* RhF5 (rhodium pentafluoride) in P21/c: optB88-vdW//rev-vdW-DF2 (remark: not checked against measurements; open d shells are described poorly without a U) harmonic ΔG of formation from Rh(s) + F2(g) at 200 °C and 1 bar F2 -1.151 eV/atom, harmonic ΔG of formation from Rh(s) + F2(g) at 300 °C and 1 bar F2 -1.087 eV/atom, harmonic ΔG of formation from Rh(s) + F2(g) at 400 °C and 1 bar F2 -1.024 eV/atom
* monoclinic HfO2 in P21/c, interstitial Fe, charge +1, spin 3/2, about Ci symmetry, nucleus: Hf with 7 O at 2.04 to 2.24 Å, 3.8 Å from the atom with the most spin, mean of 2 alike: r2SCAN on HSE06 geometries Voronoi spin population of the atom 0.005 electrons
* MoH(a) → Mo(a) + H(a) dissociation step on the Mo(110) facet: harmonic transition-state theory on RPBE//rev-vdW-DF2 log10 k_fwd (s⁻¹) at 200 °C 11.7, log10 k_fwd (s⁻¹) at 300 °C 12.0, log10 k_fwd (s⁻¹) at 400 °C 12.2, log10 of the backward rate constant in site⁻¹ s⁻¹ at 300 °C and unit coverages 10.6
* methylated amorphous SiO2 (a model of SiOCH), with 2.8 Si-CH3 and 1.4 OH per nm², reaction OH* + phenol → OPh* + H2O, 1.45 nm² cell: ωB97M-V//r2SCAN+rVV10 with a CCSD(T) cluster correction (remark: not checked against measurements; one patch of a glass that a learned potential made; the slab may have a lower form) reaction energy with the products still adsorbed, referenced to the separated reactants -0.68 eV, energy of the separated products relative to the separated reactants -0.40 eV, energy required to desorb the gaseous product 0.28 eV
* SiC (silicon carbide) in F-43m, γ-line for a rigid shift of 1/2[1-10] on the (111) plane, in the shuffle set, under 2% tensile biaxial strain in the plane: r2SCAN (remark: not checked against measurements) unstable stacking-fault energy, relaxed only along the normal 4201 mJ/m², u_max/u_slip on the γ-line, with relaxation only perpendicular to the slip plane 0.5, ideal shear strength (atoms relaxed only normal to the slip plane) 43.70 GPa
* Br⁺ fragment ion production via e⁻ + FeBr(CO)2 → Fe(CO)2 + Br⁺ + 2e⁻ in the gas phase: r2SCAN-D4//ωB97X-D3(BJ) (remark: not checked against measurements; the double hybrid and the other functionals disagree; a ground state's spin is unsure) reaction threshold energy from thermochemistry at 0 K 15.65 eV
* unsupported 2-cation-layer ZrO2 (-111) slab cleaved from the monoclinic P21/c phase, with 4 × (O replaced by 2 F) on each face per 44 Å² cell: HSE06 on r2SCAN+rVV10 geometries (remark: not checked against measurements; it may have no barrier to the lower form; only metastable) surface energy σ (mean of both faces, relative to the crystal and free HF and H2O at 0 K) -0.89 J/m², E_rel w.r.t. bulk monoclinic P21/c, HF(g) and H2O(g) at 0 K -618.3 meV per cation, substitution energy per O replaced with 2 F, relative to the clean slab, with HF as reactant and H2O as by-product (negative if exothermic) -1.322 eV, abs(E_vac(top face) − E_vac(bottom face)) 0.08 eV, ΔIP vs. bare film (bulk VBM reference, mean of both surfaces) 2.94 eV
* low-density amorphous structure of InGaZnO4 at 4.75 grams per cubic centimetre, O atom (bonded to 3 Ga; 3.94 Å from the defect) at interstitial H (charge +1; as a hydroxyl; nearest metals Ga at 2.4 Å, Ga at 2.6 Å, Zn at 2.7 Å, Zn at 2.9 Å and In at 3.2 Å): LAK on r2SCAN geometries (remark: such values missed their lab check; a learned potential made the glass) ¹⁷O QCC (C_Q) 5.11 MHz
* Pca2₁ ZrO2 with 3.12% Be on cation sites, compensated by vacancies on 1.56% of O sites, (111) film at +2% biaxial strain, one quasi-random Zr31BeO63 cell, single domain, axis 1 the long one and 3 along the polarization as counted from fluorite: PBEsol (remark: not checked against measurements) e33 piezoelectric coefficient -1.93 C m⁻², e31 piezoelectric coefficient -2.11 C m⁻², e32 piezoelectric coefficient -2.07 C m⁻², e15 piezoelectric coefficient -0.11 C m⁻², e24 piezoelectric coefficient 0.83 C m⁻²
* antipolar orthorhombic (Pbca) ZrO2 with Y on 6.25% of the cation sites and compensating vacancies on 1.56% of the O sites, with the dopants filling adjacent cation planes in turn, normal to the polar phase's b axis, stress-free, Zr30Y2O63 cell: r2SCAN shortest lattice parameter of the pseudocubic cell 5.063 angstrom, pseudocubic lattice parameter bpc, with apc ≤ bpc ≤ cpc 5.125 angstrom, longest pseudocubic lattice constant 5.282 angstrom
* Σ37 (43-70)[0001] symmetric tilt grain boundary in hcp Ru: r2SCAN (remark: may depend on the cell's size) minimum Ru-Ru internuclear distance 2.48 angstrom
* CH2COH* → CHCOH* + H* on Rh(111): rev-vdW-DF2 (remark: this method missed its lab check) forward activation barrier from the adsorbed reactant 0.25 eV